* gas-phase reaction Zn(C2H5)I → Zn(C2H5) + I: CCSD(T)//PBE0-D3(BJ) (remark: not checked against measurements) ΔH_r(T = 298 K) 339.9 kJ mol⁻¹
* surface dissociation step AlClI3* + * → AlI3* + Cl* on Al/Co-terminated CoAl(110): harmonic transition-state theory on rev-vdW-DF2 (remark: this method missed its lab check on barriers; a lower path, on which other bonds change too, may exist; the saddle is mainly another motion than the bond's breaking) log10 of the forward rate constant in s⁻¹ at 200 °C 5.8, log10 of the forward rate constant in s⁻¹ at 300 °C 6.9, log10 of the forward rate constant in s⁻¹ at 400 °C 7.7
* a-InGaZnO4 (cooling rate 3 K/ps), In atom (neighbours O at 2.05, 2.14, 2.29 and 2.41 Å; nearest metal Ga at 3.03 Å; 2.38 Å from the defect) with the most spin in its sphere at an O vacancy holding one H (charge 0; as H on metal; the missing O was bonded to 2 In, 1 Ga and 1 Zn; nearest metals In at 1.6 Å, Ga at 2.3 Å, Zn at 2.3 Å, In at 2.4 Å and Ga at 3.4 Å): DFT-r2SCAN (remark: a learned potential made the glass; it may ionize in a larger cell; this form is never the stable one in HSE06) s-like net spin within the atom's PAW radius 0.223 electrons, p component of the local spin magnetization in the PAW sphere 0.108 electrons, local d spin magnetization in the PAW sphere -0.006 electrons
* the reaction SiHI* → SiI* + H* on Si-terminated tetragonal WSi2(112): r²SCAN+rVV10//rev-vdW-DF2 (remark: the same calculation in rev-vdW-DF2 missed its lab check; the barrier may be too low, as DFT didn't follow the whole path) E_TS − E_IS, with the adsorbed reactant as initial state 0.65 eV
* Pd9Si2 in Pnma, no. 62: optB88-vdW//rev-vdW-DF2 (remark: counts from a falsely ferromagnetic state of an element) formation energy per atom -0.40 eV/atom
* Sb–Te pair (neutral atoms, isolated), lowest state found, impact parameter b = 0, vs. E_cm: scalar-relativistic PBE0 (remark: not checked against measurements) distance of closest approach at 1 eV 2.049 Å, distance of closest approach at 3 eV 1.967 Å, distance of closest approach at 10 eV 1.797 Å, distance of closest approach at 30 eV 1.564 Å, distance of closest approach at 100 eV 1.264 Å, distance of closest approach at 300 eV 1.007 Å
* m-HfO2, Cu_i, ground-state configuration in each charge state: DFT-HSE06 (remark: not checked against measurements) change in charged-state formation energy at E_F = VBM, q = +1, hydrostatic ΔV/V = -1.5% 110 meV, change in charged-state formation energy at E_F = VBM, q = +1, hydrostatic ΔV/V = +1.5% -126 meV, ΔE_form (-2% biaxial strain, (001) plane, q = +1, E_F at VBM) 145 meV, ΔE_form (+2% biaxial strain, (001) plane, q = +1, E_F at VBM) -216 meV, formation energy relative to the unstrained crystal at -1% strain under [100] uniaxial stress, charge +1, Fermi energy at the valence band edge 10 meV, formation energy relative to the unstrained crystal at +1% strain under [100] uniaxial stress, charge +1, Fermi energy at the valence band edge -12 meV
* gas-phase dissociative electron attachment e⁻ + MoCp(CO) → MoCp⁻ + CO: r²SCAN-D4//ωB97X-D3(BJ) (remark: not checked against measurements; a ground state's spin is unsure) thermochemical reaction threshold ΔE(0 K) 1.33 eV